{"formula": "2H-MoSe2", "sg": "P63/mmc", "case": "La on Mo's site", "xc": "HSE06", "r_min(La–Se), charge state q = 0 [Å]": 2.80, "La dopant offset from the lattice site at q = 0 [Å]": 0.02, "r_min(La–Se), charge state q = -1 [Å]": 2.81, "La dopant offset from the lattice site at q = -1 [Å]": 0.01, "r_min(La–Se), charge state q = -2 [Å]": 2.79, "La dopant offset from the lattice site at q = -2 [Å]": 0.01}